Simulation summary

## bare Ru(0001), inhibitor layer of benzenethiol (bound by PhSH → C6H5* + S* + ½ H2), 1.57 nm² cell
rev-vdW-DF2//r²SCAN+rVV10 results
remark: r2SCAN+rVV10 missed its lab check on layers' densities and losses; the first product reacted further; this form may be reached only by further steps
saturation packing density, limited by available sites or by a loss of over 2.0 eV in energy gain relative to the first molecule: 1.9 molecules per nm²

## Ti2N in P42/mnm, Au_i defect
PBEsol on r²SCAN geometries results
remark: not checked against measurements
dissolution energy of Au, referenced to bulk Au: 4.78 eV